Calculated properties

## CaCd (R-3m)
optB88-vdW results
remark: doubtful: it relaxed to a cell whose proportions differ from the given one's by over 8%
V/N: 31.8 A^3/atom

## Al2InGaO6 (R3)
PBEsol results
remark: doubtful
m_h* (harmonic average over directions): 1.924 m_e